With HSE06 (partly with r2SCAN force constants) + T-matrix and Boltzmann transport, we obtain for interstitial Ni in 3C-SiC [F-43m] (neutral) (remark: the same calculation in r2SCAN missed its lab check; may not be converged in the phonon mesh) a defect concentration for a 10% reduction in lattice thermal conductivity at 300 K of 2.5e+18 per cm³ and a defect concentration for a 50% reduction in lattice thermal conductivity at 300 K of 7.3e+19 per cm³.
Calculations on the As_O defect in wurtzite ZnO [P63mc, hexagonal] (zero charge, 1 unpaired e⁻, directional avg.) with PBEsol (partly with r2SCAN force constants) + T-matrix and Boltzmann transport (remark: the same calculation in r2SCAN missed its lab check; leaves out scattering by the defect's spin or reorientation; sensitive to a small gap between the defect's levels) yield a defect concentration for a 10% reduction in lattice thermal conductivity at 300 K of 5.1e+18 per cm³ and a defect concentration for a 50% reduction in lattice thermal conductivity at 300 K of 1e+20 per cm³.
Calculations on the Au_C defect in cubic diamond (C) (net charge: -1, unpaired electrons: 2, free-carrier scattering omitted) with r2SCAN + T-matrix and Boltzmann transport (remark: this method missed its lab check on dopants that give free carriers; leaves out scattering by the defect's spin or reorientation; rough, as its spin state depends on the k-points) yield a defect concentration for a 10% reduction in lattice thermal conductivity at 300 K of 3.1e+17 per cm³ and a defect concentration for a 50% reduction in lattice thermal conductivity at 300 K of 8.9e+18 per cm³.
With PBEsol (partly with r2SCAN force constants) + T-matrix and Boltzmann transport, we obtain for Mn on Ga's site in zinc-blende GaAs [F-43m] (charge -1, 5 unpaired electrons, no free-carrier scattering) (remark: the same calculation in r2SCAN missed its lab check on dopants that give free carriers; the defect's scattering is probably a little low; leaves out scattering by the defect's spin or reorientation) a defect concentration for a 10% reduction in lattice thermal conductivity at 300 K of 2e+19 per cm³ and a defect concentration for a 50% reduction in lattice thermal conductivity at 300 K of 4e+20 per cm³.
Calculations on the C_Si defect in diamond cubic Si (zero net charge) with HSE06 (partly with r2SCAN force constants) + T-matrix and Boltzmann transport (remark: the same calculation in r2SCAN missed its lab check) yield a defect concentration for a 10% reduction in lattice thermal conductivity at 300 K of 2.1e+19 per cm³ and a defect concentration for a 50% reduction in lattice thermal conductivity at 300 K of 4.9e+20 per cm³.
Calculations on Co on Ge's site in zinc-blende GeSi [F-43m] (ordered model, charge -1, no free-carrier scattering) with r2SCAN + T-matrix and Boltzmann transport (remark: this method missed its lab check on dopants that give free carriers; rough, as its electronic state depends on the k-points; the real, disordered material conducts heat much less well; rough, as its distortion may be an artifact of one k-point) yield a defect concentration for a 10% reduction in lattice thermal conductivity at 300 K of 9.9e+17 per cm³ and a defect concentration for a 50% reduction in lattice thermal conductivity at 300 K of 2.2e+19 per cm³.
With r2SCAN + T-matrix and Boltzmann transport, we obtain for the Si_N defect in wurtzite GaN [P63mc, hexagonal] (charge state -1, free-carrier scattering neglected, directionally averaged) (remark: this method missed its lab check on dopants that give free carriers; the defect's scattering is probably a little low; the change in the bonds probably reaches beyond the atoms calculated) a defect concentration for a 10% reduction in lattice thermal conductivity at 300 K of 8.5e+18 per cm³ and a defect concentration for a 50% reduction in lattice thermal conductivity at 300 K of 1.3e+20 per cm³.
With PBEsol (partly with r2SCAN force constants) + T-matrix and Boltzmann transport, we obtain for Sb on Al's site in wurtzite AlN [P63mc] (neutral, averaged over directions) (remark: the same calculation in r2SCAN missed its lab check) a defect concentration for a 10% reduction in lattice thermal conductivity at 300 K of 1.7e+18 per cm³ and a defect concentration for a 50% reduction in lattice thermal conductivity at 300 K of 3.1e+19 per cm³.
Calculations on the Sb_Zr defect in monoclinic ZrO2 (charge state +1, free-carrier scattering neglected, directionally averaged) with HSE06 (partly with r2SCAN force constants) + T-matrix and Boltzmann transport (remark: the same calculation in r2SCAN missed its lab check on dopants that give free carriers; the defect's scattering is probably a little low; the host's anharmonic force constants fit less well than usual) yield a defect concentration for a 10% reduction in lattice thermal conductivity at 300 K of 4.6e+19 per cm³ and a defect concentration for a 50% reduction in lattice thermal conductivity at 300 K of 8.5e+20 per cm³.
With HSE06 (partly with r2SCAN force constants) + T-matrix and Boltzmann transport, we obtain for a vacancy on O's site in wurtzite BeO [P63mc] (neutral, averaged over directions) (remark: the same calculation in r2SCAN missed its lab check; a lower structure may have been missed; this charge state may not be the stable one) a defect concentration for a 10% reduction in lattice thermal conductivity at 300 K of 1.6e+19 per cm³ and a defect concentration for a 50% reduction in lattice thermal conductivity at 300 K of 2.2e+20 per cm³.
With r2SCAN + T-matrix and Boltzmann transport, we obtain for the F_O defect in monoclinic HfO2 [P21/c, monoclinic] (threefold-coordinated O site, +1 charge state, free-carrier scattering neglected, directionally averaged) (remark: this method missed its lab check on dopants that give free carriers; the defect's scattering is probably a little low; the host's anharmonic force constants fit less well than usual) a defect concentration for a 10% reduction in lattice thermal conductivity at 300 K of 2.9e+20 per cm³.
Calculations on the P_B defect in cubic BAs [F-43m, cubic] (zero net charge) with r2SCAN + T-matrix and Boltzmann transport (remark: this method missed its lab check; rough, as its electronic state depends on the k-points) yield a defect concentration for a 10% reduction in lattice thermal conductivity at 300 K of 4.1e+17 per cm³ and a defect concentration for a 50% reduction in lattice thermal conductivity at 300 K of 4.1e+18 per cm³.
Calculations on the Ge_Sb defect in zinc-blende GaSb (defect charge -1, carrier-phonon scattering not included) with HSE06 (partly with r2SCAN force constants) + T-matrix and Boltzmann transport (remark: the same calculation in r2SCAN missed its lab check on dopants that give free carriers; the defect's scattering is probably a little low) yield a defect concentration for a 10% reduction in lattice thermal conductivity at 300 K of 6.9e+19 per cm³ and a defect concentration for a 50% reduction in lattice thermal conductivity at 300 K of 9.4e+20 per cm³.
With HSE06 (partly with r2SCAN force constants) + T-matrix and Boltzmann transport, we obtain for the C_i defect in cubic BN (q = +1, S = 1/2, no scattering by free electrons or holes) (remark: the same calculation in r2SCAN missed its lab check on dopants that give free carriers; the defect's scattering is probably a little low; leaves out scattering by the defect's spin or reorientation; from a small supercell, whose images affect the defect strongly) a defect concentration for a 10% reduction in lattice thermal conductivity at 300 K of 4.6e+18 per cm³ and a defect concentration for a 50% reduction in lattice thermal conductivity at 300 K of 7.5e+19 per cm³.
Calculations on the Mo_Ga defect in α-Ga2O3 [R-3c, rhombohedral] (charge state +3, free-carrier scattering neglected, directionally averaged) with PBEsol (partly with r2SCAN force constants) + T-matrix and Boltzmann transport (remark: the same calculation in r2SCAN missed its lab check on dopants that give free carriers; the defect's scattering is probably a little low; the change in the bonds probably reaches beyond the atoms calculated) yield a defect concentration for a 10% reduction in lattice thermal conductivity at 300 K of 4.4e+19 per cm³ and a defect concentration for a 50% reduction in lattice thermal conductivity at 300 K of 7.6e+20 per cm³.
Calculations on the S_P defect in zinc-blende GaP (defect charge +1, carrier-phonon scattering not included) with r2SCAN + T-matrix and Boltzmann transport (remark: this method missed its lab check on dopants that give free carriers; the defect's scattering is probably a little low) yield a defect concentration for a 10% reduction in lattice thermal conductivity at 300 K of 3.5e+19 per cm³ and a defect concentration for a 50% reduction in lattice thermal conductivity at 300 K of 5.4e+20 per cm³.